Simulation summary

compound & system & functional & remark & result \\
\hline
N₂H₄* decomposition to NH₂NH* and H* on the (111) face of iridium carrying 1.9 acetylacetonate groups per square nanometer & 1.61 nm² cell, acac: acetylacetonate & rev-vdW-DF2 & this method missed its lab check on clean surfaces' barriers & reaction barrier measured from the adsorbed reactant 0.67 eV; Ea of the reverse step, with the products adsorbed apart as the reference 0.75 eV \\
*CH₃CH₂OH → *CH₃CHOH + *H on CH₂CHCH₂*-precovered Ru(0001), 2.9 CH₂CHCH₂* nm⁻² & A = 1.02 nm² & RPBE//rev-vdW-DF2 & the reactant is unbound in this method, so this means little & reaction barrier measured from the adsorbed reactant 1.16 eV \\